Calculated properties

crystal & symmetry & system & functional & remark & result & experimental value \\
\hline
NbVRu & Cm & - & mBEEF & doubtful: it includes the strain energy of another functional's geometry & energy of mixing from V2Ru and Nb2Ru in the I4/mmm structure 33.25 meV/atom & - \\
TaMoW2 & Fm-3m & - & optB88-vdW & - & lowest optical phonon at the zone centre (negative if imaginary) 161.8 cm⁻¹ & - \\
Cd₄S₃Te & Amm2 & - & Stillinger-Weber (force field) & - & lowest optical phonon at the zone centre (negative if imaginary) 73.69 cm⁻¹ & - \\
N₂SnSr & I-42d & - & DFT (r2SCAN) & - & mean electron mass 0.25 m_e & - \\
GaMn₂Ti & Fm-3m & -2.4% (001) biaxial strain & MACE-MPA-0 (machine-learned potential) & - & lowest optical phonon at the zone centre (negative if imaginary) 190.5 cm⁻¹ & - \\
MnRbSe₂ & I-4m2 & - & DFT (PBEsol) & - & volume 26.8 Å³/atom & - \\
Be₃CdS₆Zn₂ & P3m1 & - & G0W0+BSE & - & binding energy of the lowest direct exciton 0.338 eV; energy of the lowest bright exciton 3.143 eV; refractive index at 589 nm with excitons 2.376 & - \\
CdHg4Te5 & Imm2 & - & DFT (PBEsol) & - & volume 34.4 Å³/atom & - \\
CaGeHIn & P3m1 & - & HISS & without LO-TO splitting & top optical phonon 1213 cm-1 & - \\
Mg4Hg2Se2TeS3 & C2 & - & DFT (PBEsol) & - & lowest optical phonon at the zone centre (negative if imaginary) 19.84 cm⁻¹ & - \\
GaInSe₂ & R3m & - & PET-MAD-S 1.6 (machine-learned potential) & - & shear modulus (Hill average) 15.87 GPa; Young's modulus (Hill average) 40.05 GPa; elastic constant C11 69.80 GPa; elastic constant C12 30.03 GPa; elastic constant C13 9.46 GPa; elastic constant C33 36.51 GPa & - \\
Ba₃O₉SnZr₂ & P-3m1 & - & HISS+SOC & - & calculated smallest direct gap 6.526 eV & - \\
Hg₂MgS₆Zn₃ & P3m1 & - & DFT (PBEsol) & - & mean electron mass 0.12 m_e & - \\
SY₂ & P6₃mc & - & hybrid DFT (HSE06) & - & calculated band gap 0.00 eV & - \\
CuPtZr₄ & I422 & - & DFT (PBEsol) & - & energy of formation -0.47 eV/atom & - \\
ScPO4 & P21/c & - & PET-MAD-S 1.6+D3(BJ) (machine-learned potential) & - & shear modulus (Hill average) 137.8 GPa; Young's modulus (Hill average) 341.5 GPa; Poisson's ratio (Hill average) 0.239; longitudinal speed of sound in a polycrystal 9.752 km/s; transverse speed of sound in a polycrystal 5.708 km/s; elastic Debye temperature 900.6 K & - \\
BaN₃V & Cmcm & external pressure of 4 GPa & DFT (r2SCAN) & - & lattice constant a 4.198 Å; lattice constant b 12.55 Å; lattice constant c 5.700 Å; density 5.093 g/cm³; mean distance to the nearest neighbour 1.810 Å; shortest distance from Ba to its first shell of neighbours 2.802 Å & - \\
AlGaNi₂ & Fm-3m & - & DFT (r2SCAN) & - & phonon-limited resistivity at 300 K 7.3 μΩ cm & - \\
Pd & Fm-3m & -0.75% biaxial strain in the (111) plane & hybrid DFT (HSE06) & - & calculated band gap 0.00 eV & unstrained Pd (Fm-3m): band gap = 0 eV (a metal, no gap) \\
MgZn3S2Se2 & R3m & - & DFT (PBEsol) & - & static permittivity 9.1 & - \\
Zn2GeSiP4 & I-4 & - & PBE0 & - & calculated smallest direct gap 2.745 eV & - \\
BaCa2Sb2 & P-3m1 & - & WC & - & volume 37.6 Å³/atom & - \\
FeSi-type GeRu & - & uniaxial strain ε = -3% along [001] & SOGGA & - & lowest optical phonon at the zone centre (negative if imaginary) 115.5 cm⁻¹ & - \\
HgMg₂S₄Zn & I-42m & - & DFT (PBEsol) & - & bulk modulus 63 GPa & - \\